DFT results

According to r2SCAN+SOC, germanium incorporated on the iridium sublattice (Ge_Ir) in L10 VIr (1 of 16 replaced) has a density of states within about 0.4 eV of the Fermi energy of 0.930 states/eV per atom.